DFT results

Crystal, Case, Theory, Remark, Total reaction energy of the layer divided by its number of molecules [eV], Reaction energy of re-inserting the least stable molecule into the layer [eV]
amorphous Al2O3 with 7.2 OH per nm², "full inhibitor layer of butylamine (bound by BuNH2 + OH* → C4H10N* + H2O), 1.11 nm² cell, 3.6 molecules per nm²", HSE06-D3(BJ)//r²SCAN+rVV10, r2SCAN+rVV10 missed its lab check on layers' densities and losses; one patch of a glass that a learned potential made; some protons have moved; the full layer is unfavourable at 200 °C and 100 Pa; the slab has a lower form, -0.06, 0.19
clean Cu(110) surface, "full inhibitor layer of butanethiol (bound by BuSH → C4H9S* + ½ H2), 1.08 nm² cell, 5.6 molecules per nm²", optB88-vdW//r²SCAN+rVV10, r2SCAN+rVV10 missed its lab check on layers' densities and losses, -1.71, -1.84
bare TiN(100), "full inhibitor layer of benzotriazole (bound by benzotriazole → C6H4N3* + ½ H2), 1.78 nm² cell, 5.0 molecules per nm²", optB88-vdW//r²SCAN+rVV10, r2SCAN+rVV10 missed its lab check on layers' densities and losses; its electronic state is in doubt, -2.04, -1.25
amorphous HfO2 with 6.7 OH per nm², "full inhibitor layer of pivalic acid (bound by tBuCOOH + OH* → C5H9O2* + H2O), 1.19 nm² cell, 3.3 molecules per nm²", optB88-vdW//r²SCAN+rVV10, r2SCAN+rVV10 missed its lab check on layers' densities and losses; one patch of a glass that a learned potential made, -0.84, -0.82